We ran r²SCAN+rVV10 on Na2Sn2Br3Cl3 (R3) and found that its minimum principal strain per unit electric field along the polar axis is 21.3 pC/N and its k²_max (thickness-shear mode) is 42.0 %. We ran GGA-PBEsol on BaCdSiS4 (Ama2) and found that its minimum principal strain per unit electric field along the polar axis is 0.8 pC/N, its k²_max (thickness-shear mode) is 1.5 %, its maximum effective transverse piezoelectric coefficient e31,f is 0.12 C/m2 and its max. harvester FoM e31,f²/ε is 0.2 GPa. When KMgPO4 (P63) is calculated with GGA-PBEsol, the minimum principal strain per unit electric field along the polar axis is -1.9 pC/N, the k²_max (thickness-shear mode) is 3.5 %, the maximum effective transverse piezoelectric coefficient e31,f is 0.22 C/m2 and the max. harvester FoM e31,f²/ε is 0.8 GPa. When rhombohedral potassium niobium oxide is calculated with r2SCAN meta-GGA, the minimum principal strain per unit electric field along the polar axis is 5.3 pC/N and the k²_max (thickness-shear mode) is 89.8 %. When wurtzite lanthanum nitride is calculated with r2SCAN meta-GGA, the minimum principal strain per unit electric field along the polar axis is -29.3 pC/N, the k²_max (thickness-shear mode) is 31.7 %, the maximum effective transverse piezoelectric coefficient e31,f is 2.12 C/m2 and the max. harvester FoM e31,f²/ε is 19.6 GPa. When Na6Be3(BO3)4 (R3c) is calculated with r2SCAN meta-GGA, the minimum principal strain per unit electric field along the polar axis is 0.0 pC/N, the k²_max (thickness-shear mode) is 0.6 %, the maximum effective transverse piezoelectric coefficient e31,f is 0.12 C/m2 and the max. harvester FoM e31,f²/ε is 0.3 GPa. When rhombohedral BTO is calculated with GGA-PBEsol, the minimum principal strain per unit electric field along the polar axis is 6.3 pC/N, the k²_max (thickness-shear mode) is 74.4 %, the maximum effective transverse piezoelectric coefficient e31,f is 12.06 C/m2 and the max. harvester FoM e31,f²/ε is 95.2 GPa. We ran r2SCAN meta-GGA on KBaTiNbO6 (R3m) and found that its minimum principal strain per unit electric field along the polar axis is 6.0 pC/N and its k²_max (thickness-shear mode) is 88.1 %. When lithium calcium phosphate (P31c) is calculated with GGA-PBEsol, the minimum principal strain per unit electric field along the polar axis is 0.1 pC/N, the k²_max (thickness-shear mode) is 14.7 %, the maximum effective transverse piezoelectric coefficient e31,f is 0.91 C/m2 and the max. harvester FoM e31,f²/ε is 8.3 GPa. We ran r2SCAN meta-GGA on NaBa4Y2B8O18IBr2 (P42nm) and found that its minimum principal strain per unit electric field along the polar axis is -3.7 pC/N, its k²_max (thickness-shear mode) is 5.5 %, its maximum effective transverse piezoelectric coefficient e31,f is 0.51 C/m2 and its max. harvester FoM e31,f²/ε is 3.1 GPa. When KMgAsO4 (P6_3) is calculated with r2SCAN meta-GGA, the minimum principal strain per unit electric field along the polar axis is -2.2 pC/N, the k²_max (thickness-shear mode) is 3.8 %, the maximum effective transverse piezoelectric coefficient e31,f is 0.30 C/m2 and the max. harvester FoM e31,f²/ε is 1.4 GPa. We ran GGA-PBEsol on sodium magnesium phosphate (P6_3) and found that its minimum principal strain per unit electric field along the polar axis is -2.8 pC/N, its k²_max (thickness-shear mode) is 3.7 %, its maximum effective transverse piezoelectric coefficient e31,f is 0.30 C/m2 and its max. harvester FoM e31,f²/ε is 1.5 GPa. We ran r2SCAN meta-GGA on barium zinc orthosilicate (Pna2_1) and found that its minimum principal strain per unit electric field along the polar axis is -2.5 pC/N, its k²_max (thickness-shear mode) is 1.8 %, its maximum effective transverse piezoelectric coefficient e31,f is 0.27 C/m2 and its max. harvester FoM e31,f²/ε is 0.8 GPa.